We ran HSE06 on Cu2CoGeSe4 [I-42m, #121] and found that its largest spin moment on one atom is 2.413 μB.
When Na2VI3F [Immm] is calculated with HSE06, the largest spin moment on one atom is 2.386 μB.
We ran MGGAC on VSe2 [R3m] and found that its largest spin moment on one atom is 1.164 μB.
When AuO2F6 [P-1] (at 3 GPa) is calculated with B3LYP, the largest spin moment on one atom is 0.324 μB.
When stannite-type CuMn2InSe4 [I-42m, #121] ((001)-plane biaxial strain: -1.5%) is calculated with GGA-PBEsol, the largest spin moment on one atom is 3.981 μB, the energy relative to the unstrained cell is 1.649 meV/atom and the mean in-plane stress, positive in tension is -0.749 GPa.
We ran GGA-PBEsol on the francium cesium copper fluoride Fr2CsCuF6 [Fm-3m, #225] and found that its largest spin moment on one atom is 1.111 μB, its Poisson's ratio (Hill average) is 0.358, its longitudinal speed of sound in a polycrystal is 2.837 km/s, its transverse speed of sound in a polycrystal is 1.333 km/s and its elastic Debye temperature is 163.3 K.
We ran r²SCAN+D3(BJ) on the zirconium vanadium bromide ZrVBr6 [P-31m, #162] and found that its largest spin moment on one atom is 2.513 μB.
We ran r²SCAN+rVV10 on the lead scandium ruthenium oxide PbSc2RuO6 [R3, #146] (+2% (0001) biaxial strain, out-of-plane dimension fixed) and found that its largest spin moment on one atom is 1.294 μB, its energy relative to the unstrained cell is 11.56 meV/atom and its mean in-plane stress, positive in tension is 7.150 GPa.
When the cesium iron fluoride Cs2FeF5 [P4/mmm, #123] is calculated with PBEsol+SOC, the largest spin moment on one atom is 4.084 μB and the largest orbital moment on one atom, in size is 0.015 μB.
When Sr2CoO2Cl2 [I4/mmm, #139] is calculated with HISS, the largest spin moment on one atom is 2.665 μB.
When the rubidium manganese iodide Rb2MnI4 [I4/mmm, #139] is calculated with rMS-RPBEl, the largest spin moment on one atom is 4.439 μB.
When the barium iron tantalum oxide Ba2FeTaO6 [Fm-3m, #225] (lattice parameters set to Ba2AlTaO6 values) is calculated with r²SCAN, the largest spin moment on one atom is 4.064 μB.
When the strontium rhenium fluoride SrReF6 [R-3, #148] is calculated with DD-RSH-CAM, the largest spin moment on one atom is 1.924 μB.
We ran LDA on BaRhSbO6 [P312, #149] and found that its largest spin moment on one atom is 1.021 μB.
We ran GGA-PBEsol on NaMoTl2F6 [Fm-3m] (+2% biaxial strain in the (111) plane) and found that its largest spin moment on one atom is 1.879 μB, its energy relative to the unstrained cell is 1.880 meV/atom and its mean in-plane stress, positive in tension is 0.984 GPa.
We ran LDA+U on KGdTe2 [R-3m] and found that its largest spin moment on one atom is 6.897 μB.
When the strontium vanadium fluoride SrVF6 [R-3m, #166] ((11-20)-plane biaxial strain: -1%) is calculated with PBEsol+U, the largest spin moment on one atom is 0.970 μB.
When Co3NiF4Br4 [Cm] is calculated with HISS, the largest spin moment on one atom is 2.693 μB.
We ran r²SCAN+rVV10 on Ag2MnGeS4 [I-4] and found that its largest spin moment on one atom is 4.279 μB.
We ran OFR2 on the manganese tin sulfide Mn2SnS4 [Cmmm, #65] (+2.25% shear, axes [010] and [100]) and found that its largest spin moment on one atom is 4.290 μB.
When the lanthanum chromium molybdenum oxide La2CrMoO8 [C2, #5] (uniaxial [001] strain of +2%) is calculated with HSE06, the largest spin moment on one atom is 1.664 μB.
When the erbium aluminum oxide ErAlO3 [R-3c, #167] is calculated with GGA-PBEsol, the largest spin moment on one atom is 2.831 μB.
Measurements on unstrained MnO (Fm-3m) find an ordered moment of 5 μB (for Mn, neutron diffraction). We ran r²SCAN on the manganese oxide MnO [P63mc, #186] (lattice parameters set to CdO values) and found that its largest spin moment on one atom is 4.413 μB.
When BaFeSO6 [P312, #149] is calculated with r²SCAN+rVV10, the largest spin moment on one atom is 1.698 μB.